According to ωB97M-V//ωB97X-D3(BJ), the gas-phase dissociation SnF4(PMe3)⁻ → SnF3(PMe3)⁻ (as loosely held pieces) + F (remark: not checked against measurements) has an E_diss at 0 K of 2.66 eV.
According to ωB97M-V//ωB97X-D3(BJ), the gas-phase dissociation GeFCl2⁻ → GeCl2⁻ + F (remark: not checked against measurements) has an E_diss at 0 K of 5.56 eV.
At the ωB97M-V//ωB97X-D3(BJ) level, the gas-phase dissociation P(OH)⁻ → P⁻ + OH (remark: not checked against measurements) shows an E_diss at 0 K of 3.66 eV.
According to ωB97M-V//ωB97X-D3(BJ), Cl⁺ elimination from MoCl₂(OH)⁺ in vacuum to yield MoCl(OH) (remark: not checked against measurements) has an E_diss at 0 K of 8.63 eV.